Calculated properties

With r2SCAN, we obtain for VO2F [Cc] a rms displacement along one axis at 298 K (V) of 0.073 Å, a rms displacement along one axis at 298 K (O) of 0.102 Å and a rms displacement along one axis at 298 K (F) of 0.101 Å.